At the r2SCAN level, IrVO4 (space group Cmcm) shows a net magnetization of 0.00 μ_B/atom.
According to r2SCAN+U, Sr4NiTaO8 (space group Cmmm) (remark: the magnetic order is undecided) has a net magnetization of 0.07 μ_B/atom.